Computed values

* Fe-Co-Ni compound FeCo10Ni [Pmm2], at 20 GPa: HSEsol theoretical band gap 0.00 eV